Computed values

With DFT-r2SCAN, we obtain for Zr<sub>2</sub>PdGa<sub>2</sub> intermetallic (space group P4/mbm) a Zr 4d PDOS at E<sub>F</sub> (states/eV/Zr atom) of 0.70, a Pd 4d PDOS at E<sub>F</sub> (states/eV/Pd atom) of 0.17, a Ga 4s PDOS at E<sub>F</sub> (states/eV/Ga atom) of 0.019 and a Ga 4p PDOS at E<sub>F</sub> (states/eV/Ga atom) of 0.16. Calculations on GaAgSr2F8 (space group C2/m) with DFT-r2SCAN yield a 2p-projected electron count per F site in the occupied bands of 5.7 and a centroid of the occupied F 2p PDOS (E<sub>VBM</sub> = 0) of -3.76 eV. Calculations on TaCrAl intermetallic (space group Amm2) with DFT-r2SCAN yield a mean Ta Bader volume of 17.3 Å3, a mean Cr Bader volume of 15.8 Å3 and a mean Al Bader volume of 10.8 Å3. With DFT-HSE06, we obtain for Cs2PtC2 (space group P-3m1) a computed smallest direct gap of 2.00 eV, a computed band gap including spin-orbit coupling of 1.53 eV and a computed min. direct gap (incl. SOC) of 1.58 eV.